## rhombohedral Hg4Se3Te (R3m), ε_biax = +2% in the (0001) plane, all other strains zero
OFR2 results
elastic strain energy: 7.675 meV/atom
average in-plane normal stress (+ tensile, − compressive): 1.990 GPa

## YRuPO (P4/nmm), -0.5% biaxial strain in the (001) plane
SevenNet-0 (machine-learned potential) results
elastic strain energy: 0.751 meV/atom
average in-plane normal stress (+ tensile, − compressive): -1.530 GPa

## tetragonal FePt4Zn (P4/mmm), -1.5% isotropic strain within the (001) plane
PET-OMat-S (machine-learned potential) results
elastic strain energy: 5.066 meV/atom
average in-plane normal stress (+ tensile, − compressive): -3.811 GPa

## pyrochlore-type In2Si2O7, shear strain of +5.4% between the [001] and [110] directions
PET-OMAD-S (machine-learned potential) results
elastic strain energy: 7.041 meV/atom
shear stress: 4.366 GPa